DFT results

At the HISS level, tetragonal RuNiCuAl2 (I4mm, no. 107) shows a theoretical VBM–CBM gap of 0.00 eV.
According to DFT (LDA), Co2Pt (Pnma) has a theoretical VBM–CBM gap of 0.00 eV.
At the DFT-HSE06 level, triclinic AgAlClBr3 (P1, no. 1) shows a theoretical VBM–CBM gap of 4.69 eV.
According to vdW-DF3-opt1, the (100) surface of orthorhombic CuBiS2 (Fdd2, no. 43) (9.5 Å film) has a theoretical VBM–CBM gap of 0.75 eV. When bulk CuBiS2 (Pnma) is measured, the band gap is 1.65 eV.
At the mBEEF level, tetragonal Hf2MoRu (P4/mmm, no. 123) shows a theoretical VBM–CBM gap of 0.00 eV.
At the DFT-HSE06 level, tetragonal Rb5CuO2Te (P4/mmm, no. 123) shows a theoretical VBM–CBM gap of 2.16 eV.
At the HISS level, the (010) surface of orthorhombic TlFeBr3 (Pnma, no. 62) (3.8 Å film) shows a theoretical VBM–CBM gap of 4.24 eV.
According to N12-SX, orthorhombic Ti2N2O (Cmc21, no. 36) has a theoretical VBM–CBM gap of 3.30 eV.
According to DFT-HSE06, monoclinic Fe2PdCo6 (C2/m, no. 12) has a theoretical VBM–CBM gap of 0.00 eV.
According to DFT-PBEsol, the (100) surface of TlSe-type InGaTe2 (I4/mcm, no. 140) (8.3 Å film) has a theoretical VBM–CBM gap of 0.31 eV.
At the DFT-HSE06 level, the (100) surface of monoclinic AlB5N6 (C2, no. 5) (11.9 Å film) shows a theoretical VBM–CBM gap of 3.47 eV.
According to HSE03, orthorhombic Pt3AgCu4 (Pmm2, no. 25) has a theoretical VBM–CBM gap of 0.00 eV.